Calculations on the (1 0 0) surface plane of ordered MnNi2In0.5Ga0.5 (P4/mmm) with DFT (r2SCAN) yield a surface energy of 1.8 J/m². Calculations on the (0 0 1) surface plane of CuAu-ordered copper thiogallate with r²SCAN+rVV10 yield a surface energy of 0.7 J/m². Calculations on the (10-2) surface of Pb2PtSn3O12 (P2/c) with r²SCAN+rVV10 yield a surface energy of 1.5 J/m². Calculations on the (1 1 2) surface plane of defect pyrochlore CsTaTeO6 (Imma) with DFT (r2SCAN) yield a surface energy of 1.2 J/m².